Computed values

SnSiO4 [I41md] (on the lattice of GeSiO4) was studied in PBEsol (remark: without LO-TO splitting), where its top optical phonon equals 1055 cm⁻¹.
WHfO4 [Pc] (+2% uniaxial strain along [001]) was studied in r2SCAN, where its calculated band gap equals 0.00 eV.
Within PET-OMat-S (machine-learned potential), Hg6SSe5 [P3m1] is found to have a volume of 30.2 Å³ per atom.
Within PBEsol, HgSn2Pb3S6 [P4mm] (at 0.5 GPa) is found to have a density of states within about 0.4 eV of the Fermi level of 0.187 states/eV per atom.
CsCl-type ruthenium monoaluminide was studied in PBEsol, where its density of states within about 0.2 eV of the Fermi level equals 0.790 states/eV per atom and its mean Fermi velocity equals 5.588 10⁵ m/s.
In [P63/mmc] was studied in PBE+SOC, where its density of states within about 0.2 eV of the Fermi level equals 0.482 states/eV per atom and its mean Fermi velocity equals 11.31 10⁵ m/s.
NbCrSe4 [Cmmm] (on the lattice of CrNbS4) was studied in r2SCAN, where its net moment equals 0.45 μB per atom.
zirconium(IV) telluride [P-3m1] was studied in LDA, where its volume equals 28.5 Å³ per atom.
Within LDA, Sn2Pb5S5Se2 [R3m] (-1.5% biaxial strain in the (10-10) plane) is found to have an energy relative to the unstrained cell of 3.680 meV/atom and a mean in-plane stress, positive in tension of -1.603 GPa.
Within PBE, ZrTiGe2 [P4/mmm] (remark: without LO-TO splitting) is found to have a top optical phonon of 270 cm⁻¹.
PtHfS2Se2 [C2/m] was studied in PBE+D3(BJ), where its calculated band gap equals 0.00 eV.
Within HSE06@PBE, a two-dimensional crystal of tungsten disulphide (+0.5% biaxial strain in its plane) is found to have an electron affinity of 3.66 eV.
PdAuSn8 [C222] (+2.25% shear strain between [001] and [100]) was studied in RPBE (remark: doubtful), where its density of states within about 0.2 eV of the Fermi level equals 0.433 states/eV per atom.
Within vdW-DF-cx, Mo3WS8 [Imm2] (+1.6% biaxial strain in the (010) plane) is found to have a mean electron mass of 0.63 electron masses.
NbTiO4 [I-4m2] was studied in r2SCAN, where its density equals 4.569 g/cm³, its mean distance to the nearest neighbour equals 1.997 Å, its lattice constant a equals 3.906 Å, its lattice constant c equals 9.757 Å and its shortest distance from Nb to another atom equals 1.995 Å.
baddeleyite-type titania (-1.5% biaxial strain in the (010) plane, other dimensions held) was studied in PBEsol, where its energy relative to the unstrained cell equals 6.537 meV/atom and its mean in-plane stress, positive in tension equals -6.532 GPa.